GaSb-I, -2% uniaxial deformation along [001] | PBE | elastic strain energy 1.889 meV atom⁻¹ | axial stress under uniaxial loading (tensile positive) -1.007 GPa